1. Sn2IF3 (C2221): r²SCAN effective electron mass in the a direction 0.36 m_e, electron effective mass along c 0.37 m_e, electron effective mass along b 1.5 m_e
2. triclinic MoCoSr2O6 (No. 2): r²SCAN+U me* (12° from [100]) 1.9 m_e, electron effective mass at 20° from the normal to the ab plane 3.4 m_e, electron effective mass at 18° from the b axis 5.3 m_e